* otherwise H-covered Si(110), reaction AsH2C(CH3)3(g) → AsHC(CH3)3* + H* (dissociative adsorption) at two top atoms that surface each other across a trough (bare Si and bare Si), 1.25 nm² cell: r²SCAN+rVV10 (remark: the saddle covers only part of the step) ZPE(TS) − ZPE(initial state of the path) -0.02 eV, zero-point vibrational energy (ZPVE) correction to the TS energy, relative to the separated reactants 0.01 eV